r²SCAN+U predicts that Y₄MnN₅ [C2/m, no. 12] has a magnetic moment per atom of 0.00 μB per atom.

Experimentally, CoS (P63/mmc) has a formation enthalpy of -82.8 kJ/mol, or -0.429 eV/atom. r²SCAN+rVV10 predicts that cobaltous sulfide [P4/nmm, no. 129] has a formation energy per atom of -0.36 eV per atom.

DFT-r2SCAN predicts that BaCu₂NbN₃ [Cm, no. 8] (spin polarisation off) has a formation energy per atom of -0.58 eV per atom.

DFT-HSE06 gives ordered Rb₀.₅Na₀.₅NO₃ [Pc, no. 7] a calculated Eg (direct) of 5.24 eV.

DFT-r2SCAN predicts that the (021) surface plane of BeZnP₂ [Cmcm, no. 63] has a surface energy of 0.47 J m⁻².

DFT-r2SCAN predicts that TlAgF₄ [P2₁/c, no. 14] has a magnetic moment per atom of 0.00 μB per atom.

DFT-HSE06 predicts that BiRuO₄ [P2₁, no. 4] has a calculated Eg of 1.45 eV.

DFT-r2SCAN gives the (011) surface of KFeO2 [Pbca] (remark: perhaps lowered by a distortion) a surface energy of 0.89 J m⁻².

r²SCAN+DMFT at 600 K with J = 0.6 eV and a fixed double counting, paramagnetic predicts that Lu₂FeCoC₂ [P4̄m2, no. 115] (j: 0.6, double counting: fixed, bands: r2scan, kelvin: 600) has a DMFT spectral gap in the paramagnetic state of 0.0 eV, a maximum persistent local magnetic moment along one axis in the paramagnetic state (DMFT) of 0.70 Bohr magnetons and a largest instantaneous local magnetic moment along one axis from DMFT of 1.76 Bohr magnetons.

optB86b-vdW gives CuBi [Cmcm] a formation energy per atom of 0.14 eV per atom.

DFT-r2SCAN gives MnCoB [Ima2] a maximum on-site magnetic moment of 2.80 Bohr magnetons, a net magnetization of 1.71 T, a magnitude of the spin polarization at the Fermi level of 29 % and a ferromagnetic stabilization energy relative to the lowest competing magnetic order of 108 meV per magnetic atom.

Experiment gives Mg2SiO4 (Fd-3m) a density of 3.559 g/cm³ (ringwoodite (γ), single crystal). DFT-r2SCAN gives Mg2SiO4 [Fd-3m] a D_calc of 3.57 g/cc, a formation energy with respect to competing phases of 55 meV/atom and a cohesive energy of the solid of 5.80 eV per atom.